| formula | symmetry | method | computed direct band gap [eV] | computed E_gap with SO coupling [eV] |
|---|---|---|---|---|
| Cd2InPaO6 | R3 | r2SCAN | 2.88 | 2.46 |